the (001) Sc2InN surface (space group Cmcm, no. 63) (9.0 Å thin film) was studied in r2SCAN+D3(BJ)-ATM, where its E_surf equals 1.24 J m-2.